DFT results

amorphous silicon oxycarbide with 9% C and no H (modelled as Si42C10O64), reaction Si-C + NH3 → Si-NH2 + H-C of one molecule with one Si-C bond, at one 1.97 Å bond picked as typical, with the attacked Si bonded to 3 O and 1 C, and the leaving C to 4 Si at angles of 100°, 110° and 111° to the bond by rev-vdW-DF2 on r2SCAN+rVV10 geometries (remark: the same calculation in r2SCAN+rVV10 missed its lab check on reaction energies; the glass is a bond-switching model; other bonds change too) → energy change on reaction, starting from the free gas and the gas-free glass (negative when favoured) 0.37 eV
bare Ru(0001), reaction Ru(acac)2(CO)2 → C12H13O6Ru* + H* (by C-H scission; Ru(acac)2(CO)2 = bis(acetylacetonato)dicarbonylruthenium), 1.57 nm² cell, gas at 10 Pa by transition-state theory on optB88-vdW//r2SCAN+rVV10 (remark: r2SCAN+rVV10 missed its lab check on sticking probabilities; with estimated vibrations) → log10 of the reverse rate constant in s⁻¹ at 250 °C 3.4, log10 of the reaction probability per impingement at T = 250 °C 0.0
single Co adatom on monolayer h-BN by HSE06+D3(BJ)//r2SCAN+rVV10 (remark: the same calculation in r2SCAN+rVV10 missed its lab check on metal adatoms) → adatom binding energy relative to the free atom (negative = bound) -0.174 eV
WS2, PKA on the S sublattice, 2H polytype, bonded to 3 W, 150-atom cell at 0 K, at r2SCAN+rVV10's lattice, kicked about 3° off the line of one of its bonds, towards that neighbour, 3° from pointing at a bonded neighbour, 47° from the c axis, on a line that passes 0.1 Å from the W atom 2.4 Å ahead, one trajectory after a recoil of 17.2 eV by r2SCAN molecular dynamics → distance of the primary knock-on atom (PKA) from its initial position at 4.48 fs 0.45 Å, distance of the primary knock-on atom (PKA) from its initial position at 5.68 fs 0.56 Å, distance of the primary knock-on atom (PKA) from its initial position at 8.42 fs 0.77 Å, distance of the primary knock-on atom (PKA) from its initial position at 11.9 fs 0.88 Å, distance of the primary knock-on atom (PKA) from its initial position at 17.38 fs 0.67 Å, distance of the primary knock-on atom (PKA) from its initial position at 26.62 fs 0.10 Å
O vacancy with added NH near the interface of amorphous Al2O3 on amorphous InGaZnO4, at a depth of 0.6 Å in amorphous Al2O3 from interface 1 by hybrid DFT (HSE06) (remark: one site in one model; the passivant doesn't stay bonded at the defect) → net spin magnetic moment in charge state 0 0.00 μ_B
gas-phase reaction SiH2Et2 → SiHEt2 + H by a collision-limit estimate on CCSD(T)//PBE0-D3(BJ) (remark: not checked against measurements) → upper limit of log10 k∞ (k∞ in s⁻¹) at 200 °C -25.9, upper limit of log10 k∞ (k∞ in s⁻¹) at 300 °C -18.4, upper limit of log10 k∞ (k∞ in s⁻¹) at 400 °C -13.1
porous methylated silica glass (SiCOH) containing two CH3 groups per three Si (modeled by Si27C18O45H54), one HF molecule, at the migration bottleneck of one glass model, centred 2.56 Å from the nearest atom before gas insertion, tightest contact 1.92 Å from guest H to host H by transition-state theory on r2SCAN+rVV10 (remark: not checked against measurements; the glass is a bond-switching model; may hold only below about 10^4 Pa; a lower path may be missing; uncertain by an order of magnitude or more; a real film may be far more permeable) → log10 P at 25 °C for that cell (dilute-gas permeability P in mol/(m·s·Pa)) -10.8
gaseous NbO(NH2)3, name: triamidooxoniobium by CCSD(T)//ωB97X-D3(BJ) (remark: not checked against measurements) → E(neutral) − E(anion) at the anion's equilibrium geometry 0.98 eV
GaN (P6_3mc, No. 186), (10-10) IDB*, 2% biaxial tensile strain in the plane by DFT (r2SCAN) (remark: not checked against measurements) → planar fault energy 238 mJ/m²
gas-phase reaction Zr(NMe2)3(OMe) → Zr(NMe2)3 + OMe by a collision-limit estimate on r2SCAN-D4//PBE0-D3(BJ) (remark: not checked against measurements) → upper limit of log10 k∞ (k∞ in s⁻¹) at 200 °C -31.8, upper limit of log10 k∞ (k∞ in s⁻¹) at 300 °C -23.0, upper limit of log10 k∞ (k∞ in s⁻¹) at 400 °C -16.8
surface reaction TiI4* + Al* → TiI3* + AlI* on the Al-terminated Al3Ti(110) surface by r2SCAN+rVV10//rev-vdW-DF2 (remark: the same calculation in rev-vdW-DF2 missed its lab check; may include the slab's own magnetism) → activation energy relative to the separately adsorbed reactants 0.36 eV
a free-standing (100) film of 5 cation layers cut from rutile (P42/mnm) GeO2, bare by one-shot HSE06 on r2SCAN+rVV10 orbitals and geometries (remark: not checked against measurements) → surface energy (mean of both faces) 1.04 J m⁻², energy relative to bulk rutile (P42/mnm) 329.7 meV per cation
otherwise clean Si(001)-2×1, reaction Cl* + H* → HCl(g) (recombinative desorption) at the two atoms of one dimer (Si-Cl and C-H), 2.36 nm² cell by transition-state theory on RPBE//r2SCAN+rVV10 (remark: r2SCAN+rVV10 missed its lab check on barriers; the products lie above the transition state) → base-10 logarithm of the barrier-crossing rate constant in s⁻¹ at 400 °C -6.0, base-10 logarithm of the barrier-crossing rate constant in s⁻¹ at 600 °C -1.4, base-10 logarithm of the barrier-crossing rate constant in s⁻¹ at 800 °C 1.5, base-10 logarithm of the barrier-crossing rate constant in s⁻¹ at 1000 °C 3.5
Ge(100)-(2×1), with one H on each dimer atom, reaction Ge-H* + HfCl4 → Ge-HfCl3* + HCl (ligand exchange on a hydrogen-ended surface), 1.28 nm² cell by transition-state theory on ωB97M-V//r2SCAN+rVV10 (remark: not checked against measurements; the products lie above the transition state) → log10 of the rate constant in s⁻¹ from the adsorbed state at 300 °C -1.6, log10 of the rate constant in s⁻¹ from the adsorbed state at 400 °C 0.6
Ti-site co-substituted α-PbO2-type TiO2 (2 La + 1 W, 8-f.u. cell), stress-free C2 structure, lowest-energy arrangement identified by r2SCAN+rVV10 (remark: not checked against measurements; the α-PbO2-type cell is partly reconstructed; the α-PbO2-type cell's phonons weren't tested) → smallest of the lattice parameters a, b and c 4.718 Å, intermediate unit-cell length 5.209 Å, largest of the lattice constants a, b and c 5.733 Å, formula-unit volume 35.15 Å^3, max. displacement from ideal site 0.67 Å
amorphous InGaZnO4 (cooled at 270 K/ps), Ga atom (bonded to 5 O; 3.97 Å from the defect) at an O vacancy (charge 0; the missing O was bonded to 1 In, 1 Ga and 2 Zn; nearest metals Zn at 1.7 Å, Zn at 1.7 Å, Ga at 1.7 Å, In at 2.4 Å and In at 3.4 Å) by DFT (r2SCAN) (remark: not checked against measurements; a learned potential made the glass; includes a lasting rearrangement of the glass; with the core hole its sign may differ) → initial-state Ga 1s binding energy relative to the average for gallium in the defect-free film -0.20 eV, Ga 1s binding energy shift in the initial-state approximation, relative to the same atom without the defect -0.09 eV
HfZrO4 (Pc), La on Hf's site, polar orthorhombic phase, Hf and Zr in alternate (001) planes, charge +1, spin 1, about C1 symmetry, nucleus: O with 1 Hf at 2.01 Å, 1 Zr at 2.15 Å, 1 O at 2.31 Å and 1 La at 2.49 Å, 2.31 Å from the atom with the most spin by hybrid DFT (HSE06) (remark: a lower, rearranged state exists; the defect's images may have set the spin's place) → ¹⁷O hyperfine coupling (Axx + Ayy + Azz)/3 -22.0 MHz, anisotropic part b of the ¹⁷O hyperfine interaction (A∥ = a_iso + 2b) -27.8 MHz, ¹⁷O quadrupole coupling constant -5.48 MHz, η_EFG 0.55, net unpaired spin inside the atomic Voronoi polyhedron 0.340 electrons, site-projected net spin of s character (PAW sphere) 0.008 electrons
bond scission of adsorbed C2H6 that gives C2H5* and H* on platinum (111) by harmonic transition-state theory on optB88-vdW//rev-vdW-DF2 (remark: the same calculation in rev-vdW-DF2 missed its lab check on barriers) → lg(k_fwd/s⁻¹) at 200 °C 5.3, lg(k_fwd/s⁻¹) at 300 °C 6.4, lg(k_fwd/s⁻¹) at 400 °C 7.2, log10 of the reverse rate constant in s⁻¹ at 300 °C, per site at unit coverages 6.0, log10 of the reactive sticking coefficient at 300 °C -4.7
gas-phase DI channel e⁻ + SiH2Br2 → 2e⁻ + SiHBr2⁺ + H by PBE0-D3(BJ)//ωB97X-D3(BJ) (remark: not checked against measurements) → thermochemical onset at 0 K 11.30 eV
Al2Ca (Fd-3m), antisite disorder, long-range order parameter 0.01, where 1 is ordered and 0 random by r2SCAN on PBEsol geometries (remark: the lattice partly rebuilt itself on relaxing; a cell changed shape, which a film might not allow) → approximate relative contribution of calcium to the PDOS at EF 49 %, approximate relative contribution of aluminum to the PDOS at EF 51 %
bare Co(0001) surface, intact adsorbed MeOH, surface coverage 1.19 nm⁻² by r2SCAN on r2SCAN+rVV10 geometries → post-adsorption work function φ 4.06 eV
ScOs2 (P6_3/mmc, No. 194) by DFT (PBEsol) (remark: not checked against measurements) → total Fermi surface area, summed over both spins 29.7 Å⁻², Fermi velocity averaged over the Fermi surface 3.62 ×10⁵ m/s, g(EF), electronic density of states per atom at the Fermi level 0.923 states/(eV atom)
gas-phase ion-pair formation e⁻ + Ge(OEt)3 → Ge(OEt)2⁻ + OEt⁺ (rearranged) + e⁻ by PBE0-D3(BJ)//ωB97X-D3(BJ) (remark: not checked against measurements) → thermochemical onset at 0 K 7.49 eV
zincblende AlP, Sn_{Al}, q = +1, n_def = 1 × 10²⁰ cm⁻³, no scattering by free carriers by r2SCAN + T-matrix and Boltzmann transport (remark: this method missed its lab check on dopants that give free carriers) → κ_lat at 300 K with the defects modeled as pure mass disorder 46.8 W/(m·K)